Computed values

Formula, Case, Functional, Remark, "E_seg at the most favorable segregation site, relative to a substitutional site in bulk W (negative if bound) [eV]"
Ti at the Σ9 (221)[1-10] symmetric tilt grain boundary in bcc W, one solute atom per 0.90 nm², RPBE, the same calculation in r2SCAN missed its lab check, -0.15